DFT results

Compound & Case & Theory & Remark & Result \\
\hline
interstitial O near the interface of amorphous HfO2 on amorphous InGa3Zn2O8 & 0.0 Å into the amorphous HfO2 from interface 2, bonded to 2 O at charge +2, bonded to 2 Hf + 1 In + 1 Zn at charge -2 & HSE06 hybrid DFT & one site in one model; the glass itself may hold the carrier; its depth differs with its charge; this method missed its lab check & transition level above valence band of amorphous InGa3Zn2O8 (+2/+1) 0.39 eV; transition level below conduction band of amorphous InGa3Zn2O8 (+2/+1) 2.47 eV; transition level above valence band of amorphous HfO2 (+2/+1) 0.32 eV; transition level below conduction band of amorphous HfO2 (+2/+1) 5.23 eV \\
m-ZrO2 & tantalum replacing zirconium next to yttrium replacing zirconium, charge -1, spin 1/2, about C1 symmetry, nucleus: Zr with 7 O at 2.07 to 2.26 Å, 3.46 Å from the atom with the most spin & HSE06 hybrid DFT & hardly checked against measurements for such a metal; the isotropic part is numerically unsure by about 3 MHz; the isotropic part lacks core polarization & isotropic ⁹¹Zr hyperfine coupling a -5.46 MHz \\